DFT results

compound; symmetry; system; functional; result
ordered HfPtS1.5Se2.5; P3m1; -; HSE06+D3(BJ); computed smallest direct gap 1.637 eV
ordered Ag4Al1.5Ga1.5; Pm; 58% unlike-species pairs, Pm ordering; HSE; density of states within about 0.4 eV of the Fermi level 0.243 states/eV per atom
Co7Pd2; P-62m; -; PET-OMat-S (machine-learned potential); "shear modulus (Hill average) 44.10 GPa; Young's modulus (Hill average) 121.6 GPa; elastic constant C11 246.9 GPa; elastic constant C12 165.8 GPa; elastic constant C13 91.00 GPa; elastic constant C33 316.6 GPa"
In5As3S3; Pmm2; ε_biax = +1.2% in the (010) plane; GGA-PBEsol; computed band gap 0.22 eV